Computed values

bare Ag(111), surface Ag atom (bonded to 9 Ag, and to Al of the adsorbate; level with the adsorbate-free surface's top heavy atom; one of 3 alike) beside the adsorbed product of the step AlMe3 → AlMe2* + Me*, coverage 0.87 per nm² | r2SCAN+rVV10 (remark: the product may have lower forms) | min. Ag-Ag bond distance: 2.85 Å | largest bonded Ag–Ag distance: 2.91 Å | surface–adsorbate Ag–Al bond length: 2.75 Å